## oxygen vacancy close to the interface between amorphous SiO2 and (-201) β-Ga2O3, 3.0 Å into the β-Ga2O3 from interface 2, at a site bonded to 4 Ga
HISS results
remark: one site in one model; shallow levels aren't counted; includes a wider rearrangement of the stack
preferred charge state for Fermi level at VBM (β-Ga2O3): 2 e
equilibrium charge state for EF at EC of β-Ga2O3: -1 e